diarsenic tritelluride (As$_2$Te$_3$) (space group Pmn2$_1$); rev-vdW-DF2; energy of formation 0.1 eV/atom; vs experiment: As2Te3 (monoclinic, C2/m): formation enthalpy -37.7 kJ/mol (298.15 K)
Rb2LiCuCl6 (space group Fm-3m); r2SCAN+rVV10; density 3.23 g/cm³; cohesive energy 3.15 eV/atom